rev-vdW-DF2 run on 3R graphite (C), -0.5% uniaxial strain along [11-20] finished: R at 589 nm = 28.17 %, n(589 nm) = 2.583, imaginary part of the refractive index at 589 nm = 1.243, n(193 nm) = 0.930, imaginary part of the refractive index at 193 nm = 0.440 [lab value: unstrained C (4-coordinated C): refractive index = 2.42 (at 589 nm)]